At the an optimally tuned hybrid (PBE-based, with a spin-orbit correction) level, GaBe2PN4 [Pmn2_1] shows a computed excess of the least direct gap over the band gap, by the optimally tuned hybrid of 0.16 eV.